Q: What does Boltzmann equation in r2SCAN+rVV10 give for trimagnesium diarsenide in I41/acd (temperature: 300)?
A: The mean lattice thermal conductivity at 300 K by the Boltzmann equation in r2SCAN is 3.21 W/(m K), the lattice thermal conductivity in its worst direction at 300 K by the Boltzmann equation in r2SCAN is 2.80 W/(m K), the ratio of the best direction's lattice thermal conductivity to the worst's at 300 K by the Boltzmann equation in r2SCAN is 1.22, the mean width of the phonons, as a share of their frequency, in r2SCAN with dispersion forces at 300 K is 1.4 % and the share of the lattice thermal conductivity that is tunnelling between modes in r2SCAN with dispersion forces at 300 K is 13 %.

Task: estimate the Boltzmann equation in r2SCAN+rVV10 result for Cu2WTe4 in I-42m (temperature: 300).
Answer: mean lattice thermal conductivity at 300 K by the Boltzmann equation in r2SCAN 3.49 W/(m K), lattice thermal conductivity in its worst direction at 300 K by the Boltzmann equation in r2SCAN 1.34 W/(m K), ratio of the best direction's lattice thermal conductivity to the worst's at 300 K by the Boltzmann equation in r2SCAN 3.40, mean width of the phonons, as a share of their frequency, at 300 K by the Boltzmann equation in r2SCAN 0.94 % and share of the lattice thermal conductivity that is tunnelling between modes at 300 K by the Boltzmann equation in r2SCAN 1.24 %

Task: estimate the Boltzmann equation in r2SCAN+rVV10 result for Sb6Te2Se in P-3m1 (temperature: 300) (remark: without scattering by electrons; metallic, and in good metals electrons carry most of the heat; the lattice part leaves out scattering by electrons, so may be too high).
Answer: mean lattice thermal conductivity at 300 K by the Boltzmann equation in r2SCAN 3.72 W/(m K), lattice thermal conductivity in its worst direction at 300 K by the Boltzmann equation in r2SCAN 0.37 W/(m K) and ratio of the lattice thermal conductivity in r2SCAN with dispersion forces at 300 K in the best direction to that in the worst 14.7

Task: estimate the Boltzmann equation in r2SCAN+rVV10 result for ordered Cd0.5Zn0.5As2 in F222 (temperature: 300).
Answer: mean lattice thermal conductivity at 300 K by the Boltzmann equation in r2SCAN 3.88 W/(m K), lattice thermal conductivity in its worst direction at 300 K by the Boltzmann equation in r2SCAN 3.18 W/(m K), ratio of the best direction's lattice thermal conductivity to the worst's at 300 K by the Boltzmann equation in r2SCAN 1.54, mean width of the phonons, as a share of their frequency, at 300 K by the Boltzmann equation in r2SCAN 1.94 % and share of the lattice thermal conductivity that is tunnelling between modes at 300 K by the Boltzmann equation in r2SCAN 2.48 %

Q: What does Boltzmann equation in r2SCAN give for ScInN2 in P-6m2 (temperature: 300)?
A: The mean lattice thermal conductivity at 300 K by the Boltzmann equation in r2SCAN is 30.61 W/(m K), the lattice thermal conductivity in its worst direction at 300 K by the Boltzmann equation in r2SCAN is 26.97 W/(m K), the ratio of the best direction's lattice thermal conductivity to the worst's at 300 K by the Boltzmann equation in r2SCAN is 1.40, the mean width of the phonons, as a share of their frequency, in r2SCAN at 300 K is 2.0 % and the share of the lattice thermal conductivity that is tunnelling between modes at 300 K by the Boltzmann equation in r2SCAN is 0.57 %.

Q: What does Boltzmann equation in r2SCAN give for AlSbO4 in I41md (temperature: 300)?
A: The mean lattice thermal conductivity at 300 K by the Boltzmann equation in r2SCAN is 28.51 W/(m K), the lattice thermal conductivity in its worst direction at 300 K by the Boltzmann equation in r2SCAN is 27.21 W/(m K), the ratio of the best direction's lattice thermal conductivity to the worst's at 300 K by the Boltzmann equation in r2SCAN is 1.14, the mean width of the phonons, as a share of their frequency, at 300 K by the Boltzmann equation in r2SCAN is 0.74 % and the share of the lattice thermal conductivity that is tunnelling between modes at 300 K by the Boltzmann equation in r2SCAN is 1.83 %.

Experimentally, Al2SiO5 (sillimanite, Pnma) has a thermal conductivity of 9.1 W/(m K) (dense, approximate).
Q: What does Boltzmann equation in r2SCAN give for Al2SiO5 in I41/amd (temperature: 300)?
A: The mean lattice thermal conductivity at 300 K by the Boltzmann equation in r2SCAN is 19.35 W/(m K), the lattice thermal conductivity in r2SCAN at 300 K in the worst direction is 9.70 W/(m K), the ratio of the best direction's lattice thermal conductivity to the worst's at 300 K by the Boltzmann equation in r2SCAN is 2.50, the mean width of the phonons, as a share of their frequency, at 300 K by the Boltzmann equation in r2SCAN is 1.56 % and the share of the lattice thermal conductivity that is tunnelling between modes at 300 K by the Boltzmann equation in r2SCAN is 5.35 %.

Q: What does Boltzmann equation in r2SCAN give for barium orthoarsenate in R-3m (temperature: 300)?
A: The mean lattice thermal conductivity at 300 K by the Boltzmann equation in r2SCAN is 1.42 W/(m K), the lattice thermal conductivity in its worst direction at 300 K by the Boltzmann equation in r2SCAN is 1.37 W/(m K), the ratio of the best direction's lattice thermal conductivity to the worst's at 300 K by the Boltzmann equation in r2SCAN is 1.11, the mean width of the phonons, as a share of their frequency, at 300 K by the Boltzmann equation in r2SCAN is 4.45 % and the share of the lattice thermal conductivity that is tunnelling between modes at 300 K by the Boltzmann equation in r2SCAN is 19.12 %.